Calculated properties

r²SCAN run on AlN [P63mc], wurtzite structure, under a constant hydrostatic pressure of 8 GPa, in tension along [0001], other stresses relaxed, stress and strain counted from the hydrostatic state finished: transverse strain (along [2-1-10], at 15% tensile strain) = -1.7 %, transverse strain (along [2-1-10], at 17.5% tensile strain) = -1.7 %, transverse strain (along [2-1-10], at 20% tensile strain) = -1.6 %, transverse strain (along [2-1-10], at 22.5% tensile strain) = -1.4 %
r²SCAN run on cobalt disilicide [Fm-3m], fluorite lattice, [111] tensile loading under constant 8 GPa hydrostatic confinement, all other strains free to relax, stress and strain as increments from the hydrostatic preload (remark: the structure may change to another form before the highest stress; past the first instability in r2SCAN) finished: transverse strain (perpendicular to the load and to [1-10], at 25% tensile strain) = -5.9 %, transverse strain (perpendicular to the load and to [1-10], at 27.5% tensile strain) = -6.4 %, transverse strain (perpendicular to the load and to [1-10], at 30% tensile strain) = -6.8 %, transverse strain (perpendicular to the load and to [1-10], at 32.5% tensile strain) = -7.4 %, transverse strain (perpendicular to the load and to [1-10], at 35% tensile strain) = -8.0 %
r²SCAN run on GaAs [F-43m], ordered alloy with C on 1 of 8 Ga sites, neutral Ga7CAs8 cell of symmetry F-43m, in tension along [111], other stresses relaxed (remark: run without spin, though a magnetic state lies lower at the highest stress) finished: transverse strain (perpendicular to the load and to [1-10], at 1% tensile strain) = -0.2 %, transverse strain (perpendicular to the load and to [1-10], at 2.5% tensile strain) = -0.5 %, transverse strain (perpendicular to the load and to [1-10], at 5% tensile strain) = -1.0 %, transverse strain (perpendicular to the load and to [1-10], at 6.2% tensile strain) = -1.3 %, transverse strain (perpendicular to the load and to [1-10], at 7.5% tensile strain) = -1.5 %, transverse strain (perpendicular to the load and to [1-10], at 10% tensile strain) = -1.8 %
r²SCAN run on gallium(III) nitride [P63mc], wurtzite, [2-1-10] tension at a fixed hydrostatic pressure of 8 GPa, other stress components relaxed, stress and strain relative to the hydrostatic state finished: transverse strain (along [0001], at 1% tensile strain) = -0.2 %, transverse strain (along [0001], at 2.5% tensile strain) = -0.5 %, transverse strain (along [0001], at 5% tensile strain) = -1.0 %, transverse strain (along [0001], at 7.5% tensile strain) = -1.4 %, transverse strain (along [0001], at 10% tensile strain) = -1.9 %, transverse strain (along [0001], at 12.5% tensile strain) = -2.5 %
r²SCAN run on nickel monoaluminide [Pm-3m], stretched along [111], otherwise unconstrained (remark: past the first instability in r2SCAN) finished: transverse strain (along [1-10], at 30% tensile strain) = -5.7 %